Calculated properties

Formula & Space group & Functional & Remark & Energy of mixing from Sc2Pb and Mn2Pb in the P63/mmc structure [meV/atom] \\
\hline
ScMn3Pb2 & P-3m1 & DFT-LDA & not the ground state; doubtful: it includes the strain energy of another functional's geometry & -154.6 \\